DFT results

| crystal | symmetry | theory | volume [Å³/atom] |
|---|---|---|---|
| TaVNi6 intermetallic | Pmm2, #25 | PBEsol | 11.4 |